Simulation summary

InGaZnO4 with an amorphous structure, Ga atom (bonded to 4 O at 1.80 to 1.92 Å), defect-free, quenched sample 3; LAK on r2SCAN geometries (remark: such values missed their lab check; a learned potential made the glass); quadrupole interaction constant C_Q of the ⁷¹Ga nucleus -30.4 MHz
amorphous Ga2O3, Ga atom (neighbours O at 1.79, 1.85, 1.90 and 1.93 Å; nearest metal Ga at 2.71 Å; 3.42 Å from the defect) at an O vacancy (charge +2; the missing O was bonded to 3 Ga; nearest metals Ga at 1.8 Å, Ga at 2.2 Å, Ga at 2.4 Å, Ga at 2.4 Å and Ga at 3.2 Å); LAK on r2SCAN geometries (remark: such values missed their lab check; a learned potential made the glass; includes a lasting rearrangement of the glass); quadrupole interaction constant C_Q of the ⁷¹Ga nucleus 24.7 MHz; η (EFG) 0.64
a-GaZnO (Ga:Zn = 2:1), Ga atom (bonded to 4 O; 3.37 Å from the defect) at an O vacancy holding one H (charge +1; as H on metal; the missing O was bonded to 2 Ga and 1 Zn; nearest metals Ga at 1.8 Å, Zn at 2.2 Å, Ga at 2.8 Å, Ga at 3.1 Å and Ga at 3.3 Å); HSE06 on r2SCAN geometries (remark: such values missed their lab check; a learned potential made the glass); quadrupole interaction constant C_Q of the ⁷¹Ga nucleus -13.7 MHz
a-InGaZnO (In:Ga:Zn = 1:3:6), Ga atom (bonded to 4 O at 1.81 to 1.91 Å), defect-free, quenched sample 4; r2SCAN with semicore states (remark: such values missed their lab check; a learned potential made the glass); quadrupole interaction constant C_Q of the ⁷¹Ga nucleus 21.4 MHz
a-InGaZnO (In:Ga:Zn = 1:3:2), Ga atom (bonded to 4 O; to 5 O without the defect; 2.32 Å from the defect) at an O vacancy (charge +2; the missing O was bonded to 3 Ga; nearest metals Ga at 2.3 Å, Ga at 2.6 Å, Ga at 2.8 Å, Ga at 2.8 Å and Zn at 2.9 Å); LAK on r2SCAN geometries (remark: such values missed their lab check; a learned potential made the glass); quadrupole interaction constant C_Q of the ⁷¹Ga nucleus 21.8 MHz
a-InGaZnO (In:Ga:Zn = 2:1:1), Ga atom (bonded to 4 O; 3.49 Å from the defect) at an O vacancy holding two H (charge +2; as one H on metal and a hydroxyl; the missing O was bonded to 2 Ga and 1 Zn; nearest metals Ga at 1.8 Å, Ga at 1.9 Å, Zn at 2.1 Å, Ga at 2.5 Å and Ga at 3.7 Å); LAK on r2SCAN geometries (remark: such values missed their lab check; a learned potential made the glass); quadrupole interaction constant C_Q of the ⁷¹Ga nucleus -15.3 MHz
a-InGaZnO (In:Ga:Zn = 1:2:1), Ga atom (with a share of the trapped electrons; neighbours O at 1.84, 1.84 and 1.89 Å; nearest metal In at 2.59 Å; 1.61 Å from the defect) at an O vacancy (charge 0; the missing O was bonded to 1 In, 1 Ga and 1 Zn; nearest metals Ga at 1.6 Å, Zn at 1.8 Å, In at 2.0 Å, Zn at 3.4 Å and Ga at 3.5 Å); DFT-r2SCAN (remark: such values missed their lab check; a learned potential made the glass); quadrupole interaction constant C_Q of the ⁷¹Ga nucleus 11.7 MHz; η (EFG) 0.57
a-InGaO (In:Ga = 1:2), Ga atom (bonded to 5 O; 3.58 Å from the defect) at interstitial H (charge +1; as a hydroxyl; nearest metals Ga at 2.4 Å, Ga at 2.5 Å, In at 2.6 Å, In at 2.9 Å and In at 3.1 Å); HSE06 on r2SCAN geometries (remark: such values missed their lab check; a learned potential made the glass); quadrupole interaction constant C_Q of the ⁷¹Ga nucleus 25.2 MHz
amorphous In-Ga oxide (In:Ga = 1:1), Ga atom (bonded to 5 O at 1.90 to 1.99 Å), defect-free, quenched sample 2; r2SCAN with semicore states (remark: such values missed their lab check; a learned potential made the glass); quadrupole interaction constant C_Q of the ⁷¹Ga nucleus 15.1 MHz
a-InGaZnO (In:Ga:Zn = 2:2:1), Ga atom (bonded to 5 O; to 4 O without the defect; 3.98 Å from the defect) at interstitial H (charge -1; as H on metal; nearest metals Zn at 1.6 Å, In at 2.0 Å, In at 3.3 Å, Ga at 3.4 Å and In at 3.6 Å); LAK on r2SCAN geometries (remark: such values missed their lab check; a learned potential made the glass; usually not the lowest form at this charge; includes a lasting rearrangement of the glass); quadrupole interaction constant C_Q of the ⁷¹Ga nucleus 8.3 MHz
amorphous In-Ga-Zn oxide (In:Ga:Zn = 3:2:1), Ga atom (bonded to 4 O; 2.84 Å from the defect) at an O vacancy (charge +2; the missing O was bonded to 2 In, 1 Ga and 1 Zn; nearest metals Zn at 2.5 Å, In at 2.8 Å, Ga at 2.8 Å, In at 3.3 Å and In at 3.5 Å); DFT-r2SCAN (remark: such values missed their lab check; a learned potential made the glass; includes a lasting rearrangement of the glass; the sign means little, as η is near 1); quadrupole interaction constant C_Q of the ⁷¹Ga nucleus 33.3 MHz; η (EFG) 0.96